First-principles data

DFT-r2SCAN run on Ga3Ti2Zn (010) surface (Cmmm) finished: γ_surf = 1.5 J/m²